Simulation summary

formula	space group	method	result	lab value
Y2Au4Al	R-3m	r²SCAN	mean Bader charge (Y) 1.85 e; mean Bader charge (Au) -1.31 e; mean Bader charge (Al) 1.54 e	-
AlGa$_{3}$Cu$_{4}$Sr$_{2}$	P$\bar{4}$m2	r²SCAN	computed band gap 0.00 eV	-
MoNb$_{6}$Ta$_{5}$	Cmmm	r²SCAN	reflectance (450 nm) 53 %; reflectance (550 nm) 51 %; reflectance (633 nm) 52 %; reflectance (650 nm) 53 %	-
Rh$_{5}$Cr$_{2}$	C2/c	r²SCAN	electrons per atom (filled shells, Cr 3d) 4.9; band centre from the Fermi level (filled shells, Cr 3d) -2.22 eV; electrons per atom (filled shells, Rh 4d) 8.2; band centre from the Fermi level (filled shells, Rh 4d) -3.14 eV	-
Pu$_{3}$TeBr$_{7}$	P3m1	r2SCAN+rVV10	mean electron effective mass 23.00 m_e	-
PdIr$_{2}$Mg$_{6}$	P$\bar{3}$m1	r²SCAN	mean Bader basin volume (Mg) 6.1 Å³; mean Bader basin volume (Ir) 43.3 Å³; mean Bader basin volume (Pd) 25.8 Å³	-
MgSiO$_{3}$ orthopyroxene	-	r²SCAN	gap slope with pressure 36.4 meV/GPa; computed gap slope with log volume -3.93 eV; computed least direct gap slope with log volume -3.93 eV; hydrostatic bulk modulus 108 GPa	bulk modulus 104 GPa (enstatite, adiabatic)
MgZn3Te4	I-42m	r2SCAN+rVV10	mean Bader charge (Mg) 1.60 e; mean Bader charge (Zn) 0.61 e; mean Bader charge (Te) -0.85 e	-
Rh$_{2}$MoW	Pmm2	r²SCAN	shear modulus 146 GPa; Young's modulus 378 GPa; Poisson ratio 0.29; density 13.9 g/cm³; hydrostatic bulk modulus 300 GPa; universal anisotropy index 0.21	-
Ta$_{4}$Ti$_{2}$C$_{3}$As$_{3}$	C2/c	r²SCAN	states at Fermi level with spin-orbit coupling 0.22 per eV per atom	-
MgAu7Al2	I4/mmm	r²SCAN	mean Bader basin volume (Mg) 5.7 Å³; mean Bader basin volume (Au) 23.3 Å³; mean Bader basin volume (Al) 5.5 Å³	-
AcHgK$_{2}$F$_{8}$	P$\bar{1}$	r²SCAN	volume 17.3 Å³/atom	-
Rh$_{9}$La$_{3}$P$_{2}$	P$\bar{3}$m1	r²SCAN	field gradient Vzz (P) 0.22 ×10²¹ V/m²; field gradient's asymmetry (P) 0.00	-
Na2TiSi4O11·2H2O	P4212	HSE	computed least direct gap 6.26 eV; computed band gap with spin-orbit coupling 6.24 eV	-
MoAgO$_{3}$F	P2$_{1}$/m	r²SCAN	field gradient Vzz (F) 7.14 ×10²¹ V/m²; field gradient's asymmetry (F) 0.56	-
cesium rubidium potassium fluoride Cs$_3$Rb$_4$KF$_8$	R-3m	r2SCAN shifted to the HSE06 gap	refractive index at long wavelengths 1.47; electronic permittivity 2.16; refractive index at 589 nm 1.48; birefringence at long wavelengths 0.001; birefringence at 589 nm 0.001; Abbe number 83	-